Simulation summary

Ni3Cu2Al (space group No. 147), neutral H(i) defect, 36-atom supercell, elemental reference states by DFT-HSE06 (remark: doubtful: it includes the strain energy of another functional's geometry) → formation enthalpy -0.75 eV
BaMgO2 (space group No. 62), (001) face, slab thickness = 18.0 Å by HISS+SOC (remark: doubtful: it includes the strain energy of another functional's geometry) → surface energy σ 0.92 J/m2
MgCuP (space group No. 194), Ga(Mg) defect, dopant: Ga, 5.56% by HSE03 → near-Fermi-level density of states (DOS, window half-width ≈ 0.4 eV) 0.081 states/eV per atom
MgTi2C (space group No. 160) by DFT-HSE06 (remark: doubtful: it includes the strain energy of another functional's geometry) → heat of formation -0.56 eV per atom
AuHgS (space group No. 12), (001) face, slab thickness = 19.4 Å by HSE12 → work function 4.70 eV
V3W5 (space group No. 123), (110) face, slab thickness = 10.9 Å by DFT-HSE06 → near-Fermi-level density of states (DOS, window half-width ≈ 0.2 eV) 0.543 states/eV per atom
HfSnSSe3, neutral V(Se) defect (site 2 of 3) in a sheet, supercell size: 24 atoms by DFT-PBEsol → valence band maximum below the vacuum level 5.82 eV
FeNi6Ga (space group No. 123) by DFT-PBEsol → near-Fermi-level density of states (DOS, window half-width ≈ 0.4 eV) 0.835 states/eV per atom, spin polarization near E_F -30.05 %, max. atomic spin moment m_s 2.794 μB
SrY2S3 (space group P-3m1) by DFT-PBEsol → near-Fermi-level density of states (DOS, window half-width ≈ 0.2 eV) 0.330 states/eV per atom, Hill shear modulus 45.79 GPa, isotropic Young's modulus in the Voigt–Reuss–Hill (VRH) scheme 116.0 GPa, elastic stiffness c11 138.7 GPa, elastic stiffness c12 47.30 GPa, elastic stiffness c13 61.14 GPa
Ba3Sn2O7 (space group No. 139), Bi(Sn) defect, 1-in-4 replacement by DFT (LDA) (remark: doubtful) → cell spin magnetic moment 0.341 μB, max. atomic spin moment m_s 0.067 μB
CdHg2Te3 (space group No. 156), Au(Hg) defect (site 3 of 4), 1-in-12 replacement by SOGGA → substitution energy 0.62 eV
Ti3Mo3Ru7 (space group R3m), Hf substituting for Mo (next to 4 Mo and 12 Ru), 1 in 12 by DFT-r2SCAN → near-Fermi-level density of states (DOS, window half-width ≈ 0.4 eV) 1.117 states/eV per atom
ZrP (space group No. 160) by DFT-PBEsol → near-Fermi-level density of states (DOS, window half-width ≈ 0.4 eV) 0.274 states/eV per atom
Sn6SiO8 (space group No. 119), Fe(Sn) defect, 1-in-12 replacement by r2SCAN+rVV10 → cell spin magnetic moment 4 μB, max. atomic spin moment m_s 3.170 μB
HfTiMn2Cu8Ga4 (space group I4/mmm) by PET-OMat-S (machine-learned potential) → mean atomic volume 13.8 Å^3/atom
ordered Si0.5Ge0.5 (space group No. 12), (001) face, d_slab = 6.7 Å, hydrogen termination by HSE06@PBE (remark: doubtful: the cell's symmetry or starting geometry may have kept it from a lower structure) → EA 3.09 eV